Q: What does rev-vdW-DF2//r²SCAN+rVV10 give for the etch reaction ZrO2(s) + 4 iPrOH(g) → Zr(OiPr)4(g) + 2 H2O(g) of ZrO₂ (bulk) in P21/c (remark: only r2SCAN+rVV10 has a lab check's verdict; the last uptake includes an O atom's return to its site)?
A: The energy change of the overall reaction per etched atom is 1.33 eV.